| formula | space group | system | functional | remark | result |
|---|---|---|---|---|---|
| Ag3InAl2Se6 | I-4 | (103) surface | HSE06, as a correction to r2SCAN+rVV10 | - | ionization potential from the HSE06 hybrid functional 6.16 eV; HSE06 electron affinity of the most stable surface 4.25 eV |
| NiSb2O4 | P42/mbc | (110) surface | HSE06, as a correction to r2SCAN+U+rVV10 | - | ionization potential from the HSE06 hybrid functional 6.97 eV; HSE06 electron affinity of the most stable surface 4.05 eV |
| CsPO3 | P21/c | (001) surface | HSE06, as a correction to r2SCAN+rVV10 | about 0.5 eV less on a face of like energy | ionization potential from the HSE06 hybrid functional 7.10 eV; HSE06 electron affinity of the most stable surface -0.20 eV |
| Zn2GeSiN4 | P21 | (001) surface | HSE06, as a correction to r2SCAN+rVV10 | - | ionization potential from the HSE06 hybrid functional 7.00 eV; electron affinity χ calculated with HSE06 2.80 eV |
| Sr2CaTi3O9 | No. 123 | (110) facet | HSE06, as a correction to r2SCAN+rVV10 | about 1.5 eV less on a face of like energy; the crystal distorts in a learned potential | ionization potential from the HSE06 hybrid functional 7.18 eV; electron affinity χ calculated with HSE06 3.81 eV |
| tetragonal AgInS2 | - | (101) facet | HSE06, as a correction to r2SCAN+rVV10 | - | ionization potential from the HSE06 hybrid functional 6.30 eV; HSE06 electron affinity of the most stable surface 4.74 eV |
| MgTe | F-43m | (110) surface | HSE06, as a correction to r2SCAN+rVV10 | - | ionization potential from the HSE06 hybrid functional 6.34 eV; electron affinity χ calculated with HSE06 2.85 eV |
| TlSbTe2 | No. 166 | (0001) facet | HSE06, as a correction to r2SCAN+rVV10 | about 0.7 eV more on a face of like energy | ionization potential from the HSE06 hybrid functional 3.70 eV; HSE06 electron affinity of the most stable surface 3.38 eV |